{"formula": "C₁₂H₈Br₂O₂S", "sg": "C2/c, No. 15", "xc": "r2SCAN+rVV10", "conduction-band effective mass [m_0]": 3.30}
{"formula": "C₁₅H₁₃FN₂O", "sg": "C2, No. 5", "xc": "r2SCAN+rVV10", "conduction-band effective mass [m_0]": 3.10}
{"formula": "Pb₃GeO₅", "sg": "P2₁, No. 4", "xc": "DFT (r2SCAN)", "conduction-band effective mass [m_0]": 0.74}
{"formula": "ErMoO₄Br", "sg": "P1̄, No. 2", "xc": "DFT (r2SCAN)", "conduction-band effective mass [m_0]": 2.00}